Computed values

According to r2SCAN+rVV10, orthorhombic AgLiBr$_{2}$ in Pmc2$_{1}$, No. 26 has a magnetic moment of 0.0 μ_B/atom.

According to r2SCAN+rVV10, TaO2(ClO2) in C2/m has a magnetic moment of 0.0 μ_B/atom.

According to DFT-PBE, orthorhombic Pd$_{2}$YbLa$_{2}$ in Cmmm, No. 65 has a magnetic moment of 0.0 μ_B/atom.

At the DFT-r2SCAN level, tetragonal lithium calcium germanate in I-42m, No. 121 shows a magnetic moment of 0.0 μ_B/atom.

According to DFT-r2SCAN, monoclinic indium(II) telluride in C2/m, No. 12 has a magnetic moment of 0.0 μ_B/atom.

At the r2SCAN+rVV10 level, monoclinic Sc$_{4}$BI$_{5}$ in C2/m, No. 12 shows a magnetic moment of 0.0 μ_B/atom.

At the DFT-r2SCAN level, orthorhombic PdCaGe in Pnma, No. 62 shows a magnetic moment of 0.0 μ_B/atom.

According to DFT-r2SCAN, trigonal MgLi$_{4}$Sb$_{2}$ in P3m1, No. 156 has a magnetic moment of 0.0 μ_B/atom.

According to r2SCAN+rVV10, SrBeSi in P-6m2 has a magnetic moment of 0.0 μ_B/atom.

According to r2SCAN+rVV10, rhombohedral LaLiPo$_{2}$ in R-3m, No. 166 has a magnetic moment of 0.0 μ_B/atom.

According to DFT-r2SCAN, tetragonal TcMgAs in P4/nmm, No. 129 (remark: the magnetic order is undecided) has a magnetic moment of 0.1 μ_B/atom.

At the DFT-PBEsol level, tetragonal AlNaGe in P4/nmm, No. 129 shows a magnetic moment of 0.0 μ_B/atom.